Calculated properties

The Sb_Rh defect in Rh (Fm-3m, no. 225) was studied in PBEsol + defect scattering theory, where its residual resistivity in the dilute limit equals 3.53 μΩ cm per at.%.
Within r²SCAN + defect scattering theory, the Li_Al defect in Al (Fm-3m, no. 225) is found to have a residual resistivity in the dilute limit of 0.821 μΩ cm per at.%.